Simulation summary

HSE06 hybrid DFT predicts that carbon replacing oxygen in B4 ZnO has a distance from the C atom to its nearest neighbour, Zn (charge -1) of 1.95 Å and a displacement of the C atom from the lattice site (charge -1) of 0.03 Å.